Simulation summary

When the (110) surface of TiTaFeCo (F-43m) (8.4 Å film) is calculated with LDA (remark: doubtful: it includes the strain energy of another functional's geometry), the surface energy per unit area is 2.37 J/m2.